According to r2SCAN+rVV10, MnV5Cr2 [I4/mmm] (fixed TiV5Cr2 cell) (remark: doubtful) has a DOS near E_F (about ±0.2 eV) of 1.131 states/eV per atom, a spin polarisation of the electronic states near the Fermi level of -12.53 % and a highest spin magnetic moment among all atomic sites of 2.058 μB.
According to r2SCAN, Co2Pd2Pt [I4mm] has a DOS near E_F (about ±0.2 eV) of 0.841 states/eV per atom, a spin polarisation of the electronic states near the Fermi level of -60.99 %, a highest spin magnetic moment among all atomic sites of 2.175 μB and an orbital part of the moment on the most strongly magnetic element of 0.077 μB.
According to r2SCAN+SOC, V2Pt6B [Fm-3m] has a DOS near E_F (about ±0.2 eV) of 0.888 states/eV per atom, a highest spin magnetic moment among all atomic sites of 2.257 μB and a largest single-atom μ_orb (magnitude) of 0.095 μB.
At the SG4 level, BaIn2 [P6/mmm] shows a DOS near E_F (about ±0.2 eV) of 0.680 states/eV per atom, a mean Fermi velocity ⟨v_F⟩ of 5.794 10⁵ m/s, a polycrystalline shear modulus in the Voigt-Reuss-Hill approximation of 20.60 GPa, a polycrystalline Young's modulus (Hill) of 50.30 GPa, a single-crystal elastic constant C11 of 80.61 GPa and a single-crystal elastic constant C12 of 19.55 GPa.
At the r2SCAN level, InGaBi2 [I-42d] ((001) biaxial strain, ε = +1.2%) shows a DOS near E_F (about ±0.2 eV) of 0.051 states/eV per atom, a strain energy of 1.631 meV per atom and an average in-plane stress (σ_xx + σ_yy)/2 (tensile > 0) of 0.628 GPa.
According to HSE06, Co2Mg3 [P-3m1] has a DOS near E_F (about ±0.2 eV) of 0.344 states/eV per atom, a spin polarisation of the electronic states near the Fermi level of -5.67 % and a highest spin magnetic moment among all atomic sites of 1.792 μB.
According to MS1, CaCu4In [F-43m] (at 2 GPa) has a DOS near E_F (about ±0.2 eV) of 0.453 states/eV per atom.
At the revTPSS level, CoIrAl2 [I4/mmm] shows a DOS near E_F (about ±0.2 eV) of 0.426 states/eV per atom.
At the r2SCAN+SOC level, B2 CoSi ((001) biaxial strain, ε = -3%) shows a DOS near E_F (about ±0.2 eV) of 0.429 states/eV per atom, a highest spin magnetic moment among all atomic sites of 0.734 μB and a largest single-atom μ_orb (magnitude) of 0.014 μB.
According to LDA, A15 Cr3Rh [Pm-3n] (+1% biaxial strain in the (001) plane) has a DOS near E_F (about ±0.2 eV) of 1.669 states/eV per atom.
According to WC, Cd2WNbN4 [P-6m2] has a DOS near E_F (about ±0.2 eV) of 0.358 states/eV per atom.
According to GAM, Sc2MnCuSi4 [Amm2] has a DOS near E_F (about ±0.2 eV) of 0.493 states/eV per atom.